{"formula": "amorphous indium gallium zinc oxide with an atomic ratio of In:Ga:Zn = 4:1:1", "case": "In atom (neighbours O at 2.05, 2.09 and 2.14 Å; nearest metal Zn at 3.14 Å; 1.86 Å from the defect) with the most spin in its sphere at an O vacancy holding one H (charge 0; as H on metal; the missing O was bonded to 1 In and 2 Ga; nearest metals In at 1.9 Å, Zn at 2.0 Å, In at 2.4 Å, In at 2.5 Å and Ga at 3.4 Å)", "xc": "HSE06 on r2SCAN geometries", "remark": "not checked against measurements; a learned potential made the glass; the structure isn't a minimum in HSE06; this method's Ga and In couplings were 30 to 70% too small in two measured radicals; the isotropic part lacks core polarization; this form is never the stable one in HSE06", "Fermi contact term for ¹¹⁵In [MHz]": 3703, "smallest-magnitude principal value of the ¹¹⁵In hyperfine tensor [MHz]": 3598, "principal value of A(¹¹⁵In) with the second-largest magnitude [MHz]": 3606, "¹¹⁵In hyperfine coupling tensor principal component (largest in magnitude) [MHz]": 3906}
{"formula": "a-InGaZnO4 at a low density of 5.53 g/cm³", "case": "In atom (neighbours O at 2.08, 2.12, 2.15, 2.15, 2.30 and 2.40 Å; nearest metal In at 3.16 Å; 4.42 Å from the defect) at an O vacancy (charge +1; the missing O was bonded to 2 Ga and 3 Zn; nearest metals Ga at 1.6 Å, Zn at 2.3 Å, Zn at 2.4 Å, Ga at 2.4 Å and Zn at 2.4 Å)", "xc": "HSE06 on r2SCAN geometries", "remark": "not checked against measurements; a learned potential made the glass; this method's Ga and In couplings were 30 to 70% too small in two measured radicals; the isotropic part lacks core polarization; this form is never the stable one in HSE06", "Fermi contact term for ¹¹⁵In [MHz]": 72.0, "smallest-magnitude principal value of the ¹¹⁵In hyperfine tensor [MHz]": 69.0, "principal value of A(¹¹⁵In) with the second-largest magnitude [MHz]": 69.4, "¹¹⁵In hyperfine coupling tensor principal component (largest in magnitude) [MHz]": 77.6}
{"formula": "amorphous In-Ga-Zn oxide (In:Ga:Zn = 1:1:4)", "case": "In atom (neighbours O at 2.03, 2.03, 2.08 and 2.12 Å; nearest metal Zn at 3.13 Å; 2.14 Å from the defect) at an O vacancy (charge +1; the missing O was bonded to 1 In and 3 Zn; nearest metals Zn at 1.7 Å, Zn at 1.9 Å, In at 2.1 Å, Zn at 2.5 Å and Ga at 3.6 Å)", "xc": "HSE06 on r2SCAN geometries", "remark": "not checked against measurements; a learned potential made the glass; it may ionize in a larger cell; this method's Ga and In couplings were 30 to 70% too small in two measured radicals; the isotropic part lacks core polarization; this form is never the stable one in HSE06", "Fermi contact term for ¹¹⁵In [MHz]": 426, "smallest-magnitude principal value of the ¹¹⁵In hyperfine tensor [MHz]": 398, "principal value of A(¹¹⁵In) with the second-largest magnitude [MHz]": 403, "¹¹⁵In hyperfine coupling tensor principal component (largest in magnitude) [MHz]": 478}
{"formula": "amorphous indium gallium zinc oxide with an atomic ratio of In:Ga:Zn = 1:3:2", "case": "In atom (neighbours O at 2.08, 2.11, 2.11, 2.14, 2.26 and 2.27 Å; nearest metal Ga at 3.08 Å; 5.13 Å from the defect) at an O vacancy holding one H (charge 0; as H on metal; the missing O was bonded to 1 In, 1 Ga and 1 Zn; nearest metals Zn at 1.8 Å, Ga at 1.8 Å, In at 2.5 Å, Ga at 3.1 Å and Zn at 3.2 Å)", "xc": "LAK on r2SCAN geometries", "remark": "not checked against measurements; a learned potential made the glass; the isotropic part lacks core polarization; this form is never the stable one in HSE06", "Fermi contact term for ¹¹⁵In [MHz]": 66.6, "smallest-magnitude principal value of the ¹¹⁵In hyperfine tensor [MHz]": 63.2, "principal value of A(¹¹⁵In) with the second-largest magnitude [MHz]": 63.6, "¹¹⁵In hyperfine coupling tensor principal component (largest in magnitude) [MHz]": 73.1}
{"formula": "non-crystalline In-Ga oxide of metal composition In:Ga = 1:5", "case": "In atom (neighbours O at 2.05, 2.06, 2.11, 2.19 and 2.27 Å; nearest metal Ga at 3.24 Å; 4.85 Å from the defect) at an O vacancy holding two H (charge +1; as H2; the missing O was bonded to 1 In and 2 Ga; nearest metals Ga at 1.9 Å, Ga at 2.2 Å, In at 2.4 Å, Ga at 3.3 Å and Ga at 3.6 Å)", "xc": "r²SCAN", "remark": "not checked against measurements; a learned potential made the glass; this method's Ga and In couplings were 30 to 70% too small in two measured radicals; the isotropic part lacks core polarization; this form is never the stable one in HSE06", "Fermi contact term for ¹¹⁵In [MHz]": 174, "smallest-magnitude principal value of the ¹¹⁵In hyperfine tensor [MHz]": 172, "principal value of A(¹¹⁵In) with the second-largest magnitude [MHz]": 172, "¹¹⁵In hyperfine coupling tensor principal component (largest in magnitude) [MHz]": 178}
{"formula": "non-crystalline In-Ga oxide of metal composition In:Ga = 1:1", "case": "In atom (neighbours O at 2.05, 2.06, 2.16, 2.25 and 2.42 Å; nearest metal Ga at 3.04 Å; 2.44 Å from the defect) at an O vacancy (charge +1; the missing O was bonded to 3 In; nearest metals In at 2.0 Å, In at 2.0 Å, In at 2.4 Å, Ga at 3.2 Å and In at 3.5 Å)", "xc": "HSE06 on r2SCAN geometries", "remark": "not checked against measurements; a learned potential made the glass; this method's Ga and In couplings were 30 to 70% too small in two measured radicals; the isotropic part lacks core polarization; this form is never the stable one in HSE06", "Fermi contact term for ¹¹⁵In [MHz]": 223, "smallest-magnitude principal value of the ¹¹⁵In hyperfine tensor [MHz]": 216, "principal value of A(¹¹⁵In) with the second-largest magnitude [MHz]": 218, "¹¹⁵In hyperfine coupling tensor principal component (largest in magnitude) [MHz]": 234}
{"formula": "non-crystalline In-Zn oxide of metal composition In:Zn = 2:1", "case": "In atom (neighbours O at 2.03, 2.05, 2.09, 2.18 and 2.30 Å; nearest metal In at 3.13 Å; 3.71 Å from the defect) at an O vacancy (charge +1; the missing O was bonded to 1 In and 2 Zn; nearest metals Zn at 1.8 Å, In at 2.1 Å, Zn at 2.5 Å, In at 3.5 Å and In at 3.5 Å)", "xc": "LAK on r2SCAN geometries", "remark": "not checked against measurements; a learned potential made the glass; the isotropic part lacks core polarization; this form is never the stable one in HSE06", "Fermi contact term for ¹¹⁵In [MHz]": -34.2, "smallest-magnitude principal value of the ¹¹⁵In hyperfine tensor [MHz]": -33.1, "principal value of A(¹¹⁵In) with the second-largest magnitude [MHz]": -33.5, "¹¹⁵In hyperfine coupling tensor principal component (largest in magnitude) [MHz]": -35.9}
{"formula": "amorphous In-Ga-Zn oxide (In:Ga:Zn = 3:2:1)", "case": "In atom (neighbours O at 2.03, 2.05, 2.17, 2.21, 2.32 and 2.47 Å; nearest metal In at 3.07 Å; 4.85 Å from the defect) at an O vacancy holding two H (charge +1; as H2; the missing O was bonded to 2 In, 1 Ga and 1 Zn; nearest metals Ga at 2.0 Å, Zn at 2.6 Å, In at 2.8 Å, In at 3.1 Å and In at 3.6 Å)", "xc": "r²SCAN", "remark": "not checked against measurements; a learned potential made the glass; it may ionize in a larger cell; this method's Ga and In couplings were 30 to 70% too small in two measured radicals; the isotropic part lacks core polarization; this form is never the stable one in HSE06", "Fermi contact term for ¹¹⁵In [MHz]": 203, "smallest-magnitude principal value of the ¹¹⁵In hyperfine tensor [MHz]": 201, "principal value of A(¹¹⁵In) with the second-largest magnitude [MHz]": 201, "¹¹⁵In hyperfine coupling tensor principal component (largest in magnitude) [MHz]": 208}